Task: estimate the harmonic transition-state theory on r2SCAN+rVV10//rev-vdW-DF2 result for the reaction Rh(EtCp)(cod)* → Rh(cyclo[C(CHCH3)CHCHCHCH])(cod)* + H* on Rh(211) precovered with 7.9 O per nm² (1.78 nm² cell, cod: 1,5-cyclooctadiene) (remark: the same calculation in rev-vdW-DF2 missed its lab check on clean surfaces' barriers; the barrier may be too high, as the path starts above the reactants' lowest state; the surface itself rearranges; the layer rearranges into a higher form than its reference, and a lower one may exist; the slab's lower magnetic state isn't used; may be too fast, as any rise to the separated fragments isn't counted).
Answer: log10(k1/s⁻¹), forward step, T = 200 °C -0.2, log10(k1/s⁻¹), forward step, T = 300 °C 2.0 and log10(k1/s⁻¹), forward step, T = 400 °C 3.7

Q: What does harmonic transition-state theory on r2SCAN+rVV10//rev-vdW-DF2 give for the elementary step HCOOH(ad) → COOH(ad) + H(ad) on acac-modified Ru(0001) (ligand density 2.5 nm⁻²) (1.59 nm² cell, acac: acetylacetonate) (remark: the same calculation in rev-vdW-DF2 missed its lab check on clean surfaces' barriers; the saddle is mainly another motion than the bond's breaking)?
A: The log10(k1/s⁻¹), forward step, T = 200 °C is 12.1, the log10(k1/s⁻¹), forward step, T = 300 °C is 12.3, the log10(k1/s⁻¹), forward step, T = 400 °C is 12.4 and the log10 of the reverse rate coefficient in s⁻¹ per surface site at 300 °C, for unit coverages of the reacting species is 3.7.